Simulation summary

| Crystal | Space group | Method | Lowest Γ-point phonon frequency excluding acoustic modes (imaginary reported as negative) [cm-1] |
|---|---|---|---|
| monoclinic Pd5In | C2/m | PET-OMat-S (machine-learned potential) | 83.46 |
| Ba3Bi2Sb4 | C2/c | PET-OMAD-S+D3(BJ) (machine-learned potential) | 15.58 |